{"formula": "suspended 5-cation-layer-thick membrane cut parallel to the (011) plane of polar orthorhombic HfO2 (Pmn2_1)", "case": "indexed on a 3.4 × 5.1 × 3.8 Å cell, at +1.5% biaxial strain, bare", "xc": "one-shot HSE06 on r2SCAN+rVV10 orbitals and geometries", "remark": "not checked against measurements; the k-mesh can miss a band edge", "electron affinity (EA) based on the bulk conduction band edge, on the face with positive polarisation charge [eV]": 2.63, "E_vac − E_CBM(bulk) at the negative polar face [eV]": 2.63}